First-principles data

[r2SCAN] nitrogen on the oxygen site near the interface of a-SiO₂ on a-InGaZnO₄, 6.5 Å into the amorphous InGaZnO4 from interface 1 (remark: one site in one model; the glass itself may hold the carrier; includes a wider rearrangement of the stack; a lower state of another sort isn't counted; an unsure charge correction; the same calculation in HSE06 missed its lab check): (+5/+4) charge transition level above the a-InGaZnO₄ VBM = 0.82 eV